With DFT (r2SCAN), we obtain for AgSn (#156) (remark: doubtful) a density of states within about 0.2 eV of the Fermi energy of 0.411 states/eV per atom and a mean carrier speed at the Fermi energy of 9.519 10⁵ m/s. With DFT (PBE), we obtain for Pb2NCl (R-3m) a lattice parameter along the a axis of 3.798 angstrom, a c-axis lattice parameter of 22.17 angstrom, a density of 8.345 g/cc and a mean NN distance of 2.742 angstrom. Calculations on a 2D sheet of ordered GeS0.5Se0.5 with hybrid DFT (HSE06) yield a CBM depth below vacuum of 3.05 eV. With DFT-LDA, we obtain for BeBrCl (#55) (uniaxial [001] strain of -3%, laterally clamped) a calculated min. direct gap of 5.689 eV. With Stillinger-Weber (force field), we obtain for CdZn2S3 (#156) (-3.6% uniaxial strain parallel to [1-100]) a strain energy of 8.077 meV/atom and a uniaxial stress σ (positive in tension) of -3.108 GPa. Calculations on Sr2ZrTiO6 (#38) with HSEsol yield a calculated band gap of 4.29 eV. Calculations on FePd (#166) (at 1.5 GPa) with DFT-LDA yield a density of states within about 0.2 eV of the Fermi energy of 0.848 states/eV per atom, a mean carrier speed at the Fermi energy of 3.916 10⁵ m/s, a spin polarisation in the vicinity of the Fermi level of -62.83 % and a largest single-site spin moment (m_max) of 2.800 μ_B. Experiment gives FePd (P4/mmm) at ambient pressure an ordered moment of 2.9 μB (for Fe, neutron diffraction). Calculations on Na2AlBC2 (#187) (at 2 GPa) with DFT-LDA (remark: doubtful) yield a lowest zone-centre optic mode frequency (negative when imaginary) of 126.9 cm^-1. Calculations on Co2Ni3Si10 (#71) (-1.5% uniaxial strain parallel to [100]) with DFT (r2SCAN) yield a V/N of 12.6 Å³/atom. Calculations on α-SnO with r²SCAN+rVV10 (remark: without LO-TO splitting) yield a highest-frequency Γ mode without LO–TO splitting of 480 cm^-1. Calculations on Na2OsO4 (#189) (-3.6% isotropic strain within the (0001) plane) with GLLB-SC (remark: doubtful) yield a harmonic mean of the directional hole effective masses of 1.500 m0. With revTPSS, we obtain for In2O2Te (I4/mmm) a density of states within about 0.2 eV of the Fermi energy of 0.195 states/eV per atom.